Computed values

According to r2SCAN, a Ga atom (neighbours O at 1.88, 1.91, 2.06 and 2.08 Å; H at 1.60 Å; nearest metal Ga at 3.05 Å; 1.58 Å from the defect) at an O vacancy holding two H (charge 0; as two H on metals; the missing O was bonded to 3 Ga; nearest metals Ga at 1.6 Å, Ga at 2.1 Å, Ga at 2.8 Å, Ga at 2.9 Å and Zn at 3.3 Å) in melt-quenched amorphous InGaZnO4 (quench rate 3 K/ps) (remark: not checked against measurements; a learned potential made the glass; includes a lasting rearrangement of the glass; with the core hole its sign may differ) has an initial-state chemical shift of the Ga 1s binding energy from its mean in the defect-free film of 0.14 eV and a Ga 1s binding energy shift without final-state effects, relative to the same atom in the absence of the defect of -0.19 eV.